Computed values

Task: estimate the rev-vdW-DF2//r²SCAN+rVV10 result for the etch step (*O)3Si(OH) + HF(g) + HF(g) → (*O)2SiF(OH) + *OH + HF(g) (HF breaking the Si-O back bond, with a second HF as the proton's relay) on amorphous SiO2 with 1.4 free OH per nm² (at the Si that starts bonded to O at 1.62, O at 1.63, O at 1.65 and O at 1.66 Å, whose 1.66 Å bond breaks, 1.45 nm² cell) (remark: r2SCAN+rVV10 missed its lab check on barriers; a higher saddle may lie on the way; a lower adsorbed state, with the proton already passed, may exist; one patch of a glass that a learned potential made; one site of one small amorphous model; the surface is metastable, as it has a lower form).
Answer: activation energy Ea with respect to the adsorbed reactant state 0.90 eV

Task: estimate the HSE06 (partly with r²SCAN force constants) + T-matrix result for molybdenum replacing aluminum (Mo_Al) in w-aluminum nitride (q = +1, 2 unpaired spins) (remark: not checked against measurements; the defect's scattering is probably a little low; a weak resonance can come from the cell's size; leaves out scattering by the defect's spin or reorientation).
Answer: resonance frequency for phonon scattering 3.0 THz

Task: estimate the DD-r²SCAN result for Li on Zn's site next to interstitial F in InGaZnO4 (space group P2/m) (with its cations ordered, in its lowest form at each charge) (remark: not checked against measurements).
Answer: V_rel (q = -1, EF = VBM) 6.6 Å^3 and ΔV_rel (q = -1, EF = EC) 2.9 Å^3

Task: estimate the r²SCAN+rVV10 result for the reaction MoCl5 → MoCl4* + Cl* at a full inhibitor layer of ethanethiol (bound by EtSH → C2H5S* + ½ H2; 5.9 per nm²) on pristine Mo(110) (slab cell with a surface area of 1.54 nm²) (remark: not checked against measurements; the inhibitors move aside, over an unknown barrier).
Answer: energy of the adsorbed products relative to the separated reactants -1.75 eV

Task: estimate the transition-state theory on r²SCAN+rVV10 result for the reaction [C4H9O3P]H* + HfCp(NMe2)3 → [C4H9O3P]Hf(C5H5)(NMe2)2* + HNMe2 (HfCp(NMe2)3 = (cyclopentadienyl)tris(dimethylamido)hafnium) at a full inhibitor layer of butylphosphonic acid (bound by BuPO3H2 → PC4H10O3* + ½ H2; 5.4 per nm²), less one molecule per cell, on pristine Cu(111) (10 Pa gas pressure, 1.48 nm² cell) (remark: not checked against measurements; from a constrained structure, not a true saddle; the reference layer relaxed to a lower form; with estimated vibrations).
Answer: Arrhenius activation energy referenced to the adsorbed state at 250 °C 1.59 eV, log10(A / s⁻¹) for the reaction from the adsorbed state at 250 °C 12.7, log10 of the rate constant from the adsorbed state in s⁻¹ at 250 °C -2.6, log10(k_rev/s⁻¹) at 250 °C 9.6 and log10 of the reactive sticking coefficient at 250 °C -17.1

Task: estimate the HSE06 ΔSCF on r²SCAN+rVV10 geometries result for a C atom (bonded to 2 F) of gaseous difluorocarbene (CF2) (gas phase, single molecule).
Answer: C 1s photoelectron peak position on a vacuum-referenced binding-energy scale calibrated with one experimental line 298.57 eV and C 1s BE shift from C with 4 bonded H neighbors in CH4 vapor 7.73 eV

Q: What does r²SCAN+rVV10 give for the band of the rock of CH3 bonded to Si (18 modes per cell) on Si(111), with one CH3 on each top Si atom (1.2 nm² cell)?
A: The lowest harmonic frequency in the band is 758 cm^-1 and the highest harmonic frequency in the band is 782 cm^-1.

Q: What does r²SCAN give for Ta (space group Im-3m) (in hydrostatic tension)?
A: The volumetric strain at 0.8% mean normal strain is 2.4 %, the volumetric strain at 2% mean normal strain is 6.1 %, the volumetric strain at 4% mean normal strain is 12.5 % and the volumetric strain at 6% mean normal strain is 19.1 %.